DFT results

At the PET-OMat-S (machine-learned potential) level, WCrNi (No. 74) shows a shear modulus (Hill average) of 109.0 GPa, a Young's modulus (Hill average) of 285.8 GPa, a Poisson's ratio (Hill average) of 0.310, a longitudinal speed of sound in a polycrystal of 5.545 km/s, a transverse speed of sound in a polycrystal of 2.907 km/s and an elastic Debye temperature of 415.6 K.
According to rVV10, Cu2TiTe3 (No. 11) has a shear modulus (Hill average) of 14.90 GPa, a Young's modulus (Hill average) of 38.28 GPa and a Poisson's ratio (Hill average) of 0.285.